Computed values

Calculations on monoclinic ordered Mg3Sb1.5As0.5 (space group Cm) with DFT-LDA yield an excess enthalpy over a mechanical mixture of P-3m1 Mg3Sb2 and P-3m1 Mg3As2 of 14.15 meV per atom.